Compound	Symmetry	Case	Theory	Remark	Ionization potential [eV]	experiment
ScInZnSe3	P21/m	(010) surface, 7.8 Å film	TPSS	-	4.89	-
Ba2TeH2	I4/mmm, #139	(100) face, 13.0 Å film	DFT-HSE06	-	2.72	-
SnAgCl3	R-3, #148	(0001) face, 12.0 Å film	MGGAC	-	7.02	-
Al2InP2As	-	(100)-oriented film, about 8 Å thick (on the ordered crystal's own axes)	TM	-	5.44	-
MgBi2Te4	-	sheet	DFT-PBEsol	-	5.31	-
InMgBr3	Pnma, #62	(001) face, 7.6 Å film	DFT-PBEsol	-	6.05	-
W2Se3Te	-	atomically thin sheet	DFT-HSE06	doubtful	5.41	-
MgBaS2	Pnma, #62	(100) face, 14.3 Å film	HISS+SOC	-	5.92	-
LaSO	Cmce	(110) surface, 8.0 Å film	DFT-PBEsol	-	3.65	-
RbIF	I4/mmm	(101) surface, 8.1 Å film	r2SCAN+SOC	-	4.39	-
MgBaAsH	P4/nmm, #129	(101) face, 11.9 Å film	BEEF-vdW	-	4.85	-
KCNSe	P21/c, #14	(010) face, 7.5 Å film	HSE12	-	6.34	-
Ga2S3	-	Co substituting for Ga (6-fold site) in a sheet, 1 in 16	DFT-PBEsol	doubtful	6.42	-
Cd5SSe2Te2	Cm, #8	(010) face, 4.4 Å film	HISS	-	6.41	-
CdTe	Pbca, #61	(010) face, 4.6 Å film	DFT-PBEsol	-	5.66	CdTe (phase not stated): ionisation energy 5.78 eV (photothreshold)
tetragonal SnO	-	atomically thin sheet, 1 layer	DFT-r2SCAN	-	5.80	SnO (P4/nmm): ionisation energy 4.65 eV (film, p-type, measured in air, photoelectron spectroscopy in air)
ZnSrO2	Pnma, #62	(100) face, 11.6 Å film	HSE03	-	5.78	-
Zr2HfS6	R-3, #148	atomically thin sheet, 1 layer	HSE06+D3	-	7.06	-
ZnCd2SSe2	Cmc21, #36	(110) face, 18.6 Å film	r2SCAN+D4	-	5.72	-
NiS2	P21/c	sheet, 2 layers	vdW-DF3-opt2	-	5.23	-
Na2HOBr	P21/m, #11	(010) face, 5.6 Å film	HLE16	-	6.16	-
SbSeCl	P3m1, #156	atomically thin sheet, 2 layers	r2SCAN+D3(BJ)	doubtful	5.17	-
Cs2Sb2Al2O7	P-3m1, #164	(10-10) face, 9.9 Å film	DFT-r2SCAN	-	3.79	-
Zn3BeSeTe3	Cm, #8	(010) face, 4.1 Å film	PBEsol+D3(BJ)	-	5.78	-